At the DFT (r2SCAN) level, a S dopant on a Br site (next to 2 Th) in a sheet of Br6 Sr1 Th1 (substitution level 1/24) (remark: doubtful) shows an IP of 6.93 eV.

At the DFT (PBEsol) level, the (100) face of Ni2 Si1 Sr1 (Pmmn, orthorhombic) (thickness t = 7.9 Å) (remark: doubtful) shows a density of states within about 0.2 eV of the Fermi energy of 0.523 states/eV per atom.

According to DFT (r2SCAN), a Zr dopant on a Ba site (site 1 of 2) in Ba2 Cu1 Pt1 (R3m, rhombohedral) (substitution level 1/14) has an energy of substitution of 1.11 eV.

At the hybrid DFT (HSE06) level, Cd2 P4 Pb1 Sn1 (I-4, tetragonal) shows a hole effective mass m_h* harmonically averaged over directions of 0.129 m₀ and an alloy formation enthalpy from the I-42d parent compounds CdSnP2 and CdPbP2 of -0.112 meV per atom.

At the DFT (PBEsol) level, Rb2MnHgCl6 (I4/mmm) (remark: not the ground state) shows a unit cell dimension a of 7.221 angstrom and a c-axis lattice parameter of 10.20 angstrom.

At the SOGGA11 level, O12 Sb6 Te1 (R-3, rhombohedral) (remark: doubtful) shows a hole effective mass m_h* harmonically averaged over directions of 2.083 m₀.

According to DFT (r2SCAN), a neutral Ti vacancy in TiTa2W5 (I4/mmm) (32-atom cell) has a density of states within about 0.4 eV of the Fermi energy of 0.736 states/eV per atom.

According to BEEF-vdW, La1 Mg2 Zn4 (I4/mmm, tetragonal) (remark: doubtful: it includes the strain energy of another functional's geometry) has a ΔE_f of -0.24 eV per atom.

According to DFT (r2SCAN), Bi4S3OTe2 (C222) (remark: doubtful: the cell and its end members may not have kept one structure) has an alloy formation enthalpy from the I4/mmm parent compounds Bi2O2Te and Bi2S2Te of 75.80 meV per atom.

According to PET-OMat-S (machine-learned potential), the (001) face of Si1 Ta1 (P2_13, cubic) (thickness t = 5.0 Å) has a surface energy of 2.05 J m⁻².

According to DFT (r2SCAN), the (10-10) surface of LaAg2Zn (R-3m) (7.9 Å film) has a mean nearest-neighbor separation of 2.804 angstrom, a height difference between the highest and lowest nuclei in the film of 6.335 angstrom and a minimum interatomic distance of 2.618 angstrom.

At the DFT (PBEsol) level, the (11-20) face of Ag1 Au1 Cs2 Te2 (P-6m2, hexagonal) (thickness t = 7.1 Å) shows a surface energy of 0.23 J m⁻².

At the DFT (PBEsol) level, the (001) face of lithia (Li2O) (P4_2/mnm, tetragonal) (thickness t = 9.2 Å) shows an electron affinity of 1.80 eV.

At the r²SCAN+rVV10 level, a neutral Rh vacancy in Zr3Fe2Rh (P4/mmm) (24-atom cell, from the pure elements) shows a defect formation enthalpy ΔH_f of 2.52 eV.

According to HISS, the (0001) surface of Ca2Pd6Si (R-3m) (10.1 Å film) has a computed bandgap energy of 0.00 eV.

According to DFT (PBEsol), Al4 Au7 Hf4 Pt1 (F-43m, cubic) (dopants far apart) (remark: doubtful) has a pairwise interaction energy ΔE_int (positive = repulsive) of 0.281 eV.

At the HISS level, the (110) face of K1 Na1 Pd1 Se2 (Cmc2_1, orthorhombic) (thickness t = 3.6 Å) shows an IP of 4.19 eV.

According to PET-OMat-S (machine-learned potential), neutral interstitial Zr in Y1 Zn1 Zr1 (Cmcm, orthorhombic) (vs. pure elements, 36 atoms/cell) has a defect formation enthalpy ΔH_f of 2.85 eV.

According to DFT (r2SCAN), the (100) surface of CdHgZnS3 (P21) (12.0 Å film) has a computed minimum direct energy gap of 1.760 eV.

At the vdW-DF-cx level, Sr2SiO4 (Fddd) shows a conduction-band effective mass of 0.42 m₀.

According to DFT (r2SCAN), a Br dopant on an I site (site 1 of 2) in I12 Ru1 Y7 (R-3, rhombohedral) (substitution level 1/24) (remark: doubtful: the cell may not be fully relaxed) has an energy of substitution of -0.59 eV.

According to DFT (r2SCAN), an Ag dopant on a Mo site (site 2 of 2) in molybdenum mononitride (MoN) (P6_3/mmc, hexagonal) (substitution level 1/16) has an energy of substitution of 4.19 eV.

At the SOGGA level, an Al dopant on a Ga site (site 3 of 3) in Ag1 Ga8 Mg2 (Cmmm, orthorhombic) (substitution level 1/24) shows a density of states within about 0.4 eV of the Fermi energy of 0.357 states/eV per atom.

At the DFT (PBEsol) level, the (110) face of Co2 Ni1 Rh1 (P4mm, tetragonal) (thickness t = 5.4 Å) shows a density of states within about 0.2 eV of the Fermi energy of 1.679 states/eV per atom, an electron spin polarization in an energy window around E_F of -49.58 % and a maximum local spin moment of 1.920 μ_B.

At the DFT (PBEsol) level, the (110) face of Al2 Fe1 Mn1 (Cmcm, orthorhombic) (thickness t = 8.1 Å) shows a density of states within about 0.2 eV of the Fermi energy of 0.731 states/eV per atom, an electron spin polarization in an energy window around E_F of -40.24 % and a maximum local spin moment of 2.835 μ_B.

According to optPBE-vdW, Nb2NiS4 (P-1) has a density of states within about 0.4 eV of the Fermi energy of 0.679 states/eV per atom.

At the PET-OMAD-S (machine-learned potential) level, Te substituting for Se (site 1 of 2) in Y5PtSe4 (Fmmm) (1 in 12) shows an energy of substitution of 1.27 eV.

At the DFT (PBEsol) level, a Zr dopant on a Ru site in B20 RuGe (P2_13, cubic) (substitution level 1/16) (remark: doubtful: the moment doesn't fit the electron count, so bands are partly filled on this k-mesh) shows a net spin magnetization integrated over the cell of 0.641 μ_B and a maximum local spin moment of 0.065 μ_B.

According to hybrid DFT (HSE06), a neutral Ta monovacancy in Al5 Co1 Ta1 (P4/mmm, tetragonal) (supercell of 28 atoms) has a density of states within about 0.4 eV of the Fermi energy of 0.283 states/eV per atom.

At the DFT (LDA) level, the (100) face of Ge1 La1 N1 Ni1 (P4/nmm, tetragonal) (thickness t = 5.7 Å) (remark: doubtful: it includes the strain energy of another functional's geometry) shows a surface energy of 1.57 J m⁻².

According to EAM (force field), the (100) face of Pd2 W1 (Immm, orthorhombic) (thickness t = 6.9 Å) has a surface energy of 2.09 J m⁻².

At the DFT (r2SCAN) level, Ge2 Mn1 Ni4 Si4 (C2, monoclinic) shows an average distance between Ge and its 4 nearest neighbours of 2.412 angstrom and an average distance between Si and its 4 nearest neighbours of 2.295 angstrom.